crystal	space group	system	theory	remark	result
BS3Tl3	No. 11	Al atom occupying a B lattice site (Al_B), 1 of 4 replaced	r2SCAN+rVV10	-	cell length a 5.442 Å; b-axis length 9.893 Å; cell parameter along the c axis 6.655 Å; mean dopant-site bond length (CN = 3) 2.153 Å; relative change in volume per atom 2.549 %
GaIr3Sc2(10-10) surface	No. 164	7.6 Å thick film	rev-vdW-DF2	-	electron work function 4.29 eV
GeO6PbTe(11-20) surface	No. 149	5.1 Å thick film	HSE06	-	CBM depth below vacuum 3.15 eV
Co3Te4	No. 166	neutral vacant Te site (Va_Te) (site 2 of 2), 28-atom supercell	rVV10	-	electronic DOS in a window of about ±0.4 eV centered on the Fermi energy 0.935 states/eV per atom; spin polarization P close to the Fermi level -26.79 %; total spin magnetic moment of the cell 8.283 μ_B; largest atomic spin magnetic moment 1.313 μ_B
GaGeInTe3	No. 156	neutral vacant Te site (Va_Te) (next to 3 Ga and 3 Ge), vs. pure elements, 24 atoms/cell	r2SCAN	-	formation energy E_f 1.59 eV
AlIr2SrTa(100) surface	No. 119	8.4 Å thick film	mTASK	-	electronic DOS in a window of about ±0.2 eV centered on the Fermi energy 0.627 states/eV per atom
Sc2CoGa	Fm-3m	(110) surface, 6.8 Å film	HSE06	not the ground state	electronic DOS in a window of about ±0.2 eV centered on the Fermi energy 0.402 states/eV per atom; spin polarization P close to the Fermi level 25.83 %; largest atomic spin magnetic moment 1.873 μ_B
Sb3Se4	No. 12	-	r2SCAN+D3(BJ)	doubtful: the cells may differ in a second way, such as a distortion that only some of them made, so their differences needn't come from the stated change	electronic DOS in a window of about ±0.2 eV centered on the Fermi energy 0.277 states/eV per atom